We ran HSE06 hybrid DFT on SrBa3Cl4Br4 (I4mm) (remark: doubtful: it includes the strain energy of another functional's geometry) and found that its excess enthalpy over a mechanical mixture of P4/nmm SrClBr and P4/nmm BaClBr is 4.212 meV/atom.